Simulation summary

Q: What does r2SCAN meta-GGA give for a (110) slab of V<sub>3</sub>Cr<sub>5</sub> (P4/mmm) (10.1 Å slab)?
A: The mean NN distance is 2.416 Å, the slab thickness between the outermost nuclei is 8.108 Å and the shortest nearest-neighbor distance is 2.343 Å.

Q: What does r2SCAN meta-GGA give for a (11-20) slab of Ti<sub>4</sub>SbN<sub>2</sub>S (P-6m2) (4.8 Å slab)?
A: The mean NN distance is 2.166 Å, the slab thickness between the outermost nuclei is 4.171 Å and the shortest nearest-neighbor distance is 1.966 Å.

Q: What does r2SCAN meta-GGA give for the (110) surface of SnSi3C2Ge2 (Fmm2) (9.8 Å film)?
A: The mean NN distance is 2.049 Å, the slab thickness between the outermost nuclei is 9.971 Å and the shortest nearest-neighbor distance is 1.822 Å.

Task: estimate the DFT (PBEsol) result for a (100) slab of NaNpCO<sub>5</sub> (Pmn2<sub>1</sub>) (7.3 Å slab).
Answer: mean NN distance 1.596 Å, slab thickness between the outermost nuclei 7.124 Å and shortest nearest-neighbor distance 1.258 Å

Q: What does r2SCAN+rVV10 give for a two-dimensional structure of PtSnMoS<sub>6</sub> (P312) (number of layers: 1)?
A: The mean NN distance is 2.418 Å, the thickness d from the bottommost to the topmost atom is 2.676 Å and the a is 6.235 Å.

Q: What does r2SCAN meta-GGA give for a (110) slab of Ta<sub>4</sub>W<sub>3</sub>Mo<sub>4</sub> (C2/m) (8.9 Å slab)?
A: The mean NN distance is 2.653 Å, the slab thickness between the outermost nuclei is 8.029 Å and the shortest nearest-neighbor distance is 2.561 Å.

Task: estimate the r2SCAN meta-GGA result for a (100) slab of Nb<sub>6</sub>WPd (I4/mmm) (4.6 Å slab).
Answer: mean NN distance 2.658 Å, slab thickness between the outermost nuclei 2.357 Å and shortest nearest-neighbor distance 2.549 Å

Q: What does r2SCAN meta-GGA give for a (100) slab of rutile CrO<sub>2</sub> (6.6 Å slab)?
A: The mean NN distance is 1.838 Å, the slab thickness between the outermost nuclei is 6.187 Å and the shortest nearest-neighbor distance is 1.794 Å.

Q: What does HSE06 hybrid DFT give for a (100) slab of In<sub>2</sub>AlAsSb<sub>2</sub> (I-4m2) (4.4 Å slab)?
A: The mean NN distance is 2.619 Å, the slab thickness between the outermost nuclei is 3.824 Å and the shortest nearest-neighbor distance is 2.581 Å.

Task: estimate the DFT (PBEsol) result for a (110) slab of Ti<sub>5</sub>Co<sub>4</sub>Al (P4/mmm) (6.1 Å slab).
Answer: mean NN distance 2.463 Å, slab thickness between the outermost nuclei 4.382 Å and shortest nearest-neighbor distance 2.333 Å

Q: What does r2SCAN meta-GGA give for the (001) surface of Nb10Mo (C2/m) (6.2 Å film)?
A: The mean NN distance is 2.672 Å, the slab thickness between the outermost nuclei is 4.995 Å and the shortest nearest-neighbor distance is 2.510 Å.

Task: estimate the r2SCAN meta-GGA result for a (11-20) slab of Y<sub>3</sub>Se<sub>2</sub> (R-3m) (3.9 Å slab).
Answer: mean NN distance 2.788 Å, slab thickness between the outermost nuclei 2.367 Å and shortest nearest-neighbor distance 2.770 Å

Q: What does r2SCAN meta-GGA give for a (101) slab of RuAl<sub>2</sub> (I4/mmm) (14.6 Å slab)?
A: The mean NN distance is 2.548 Å, the slab thickness between the outermost nuclei is 13.54 Å and the shortest nearest-neighbor distance is 2.515 Å.

Q: What does r2SCAN meta-GGA give for the (001) surface of RbAuCdS2 (Pcca) (3.5 Å film)?
A: The mean NN distance is 2.552 Å, the slab thickness between the outermost nuclei is 2.685 Å and the shortest nearest-neighbor distance is 2.326 Å.

Q: What does r2SCAN meta-GGA give for a (11-20) slab of HfZr<sub>2</sub>NbN<sub>4</sub> (R-3m) (6.4 Å slab)?
A: The mean NN distance is 2.148 Å, the slab thickness between the outermost nuclei is 4.844 Å and the shortest nearest-neighbor distance is 2.102 Å.

Q: What does HSE06 hybrid DFT give for a (11-20) slab of Th<sub>2</sub>N<sub>2</sub>Se (P-3m1) (6.0 Å slab)?
A: The mean NN distance is 2.420 Å, the slab thickness between the outermost nuclei is 4.312 Å and the shortest nearest-neighbor distance is 2.213 Å.